First-principles data

DFT-r2SCAN predicts that a chlorine interstitial defect in CuGe₆₄ in R3̄m has a relaxation volume of one Cl interstitial of 19.4 Å^3 and a change in total magnetic moment of the cell on adding one Cl atom of 0.00 μ_B.